{"compound": "Pm-3m KZnF3(110) on I-42d MgGeAs2(110)", "method": "r²SCAN+rVV10", "W_sep [J m-2]": 0.953, "shortest nearest-neighbor distance across the interface [Å]": 1.81, "interfacial dipole [eV]": -0.233}
{"compound": "P6₃/mmc Hf(101̄1) on top of Pnna BiTaO₄(010)", "method": "r²SCAN+rVV10", "remark": "this method failed a lab check: work of separation", "W_sep [J m-2]": 3.12}